1. a-InGaZnO4 (cooling rate 270 K/ps), Zn atom (bonded to 4 O; 3.92 Å from the defect) at an O vacancy (charge +2; the missing O was bonded to 1 In and 2 Ga; nearest metals Ga at 2.1 Å, In at 2.2 Å, Ga at 2.4 Å, Zn at 3.0 Å and Ga at 3.0 Å): DFT (r2SCAN) (remark: such values missed their lab check; a learned potential made the glass; includes a lasting rearrangement of the glass; the sign means little, as η is near 1) quadrupole coupling C_Q of ⁶⁷Zn -22.5 MHz, field-gradient asymmetry η 0.95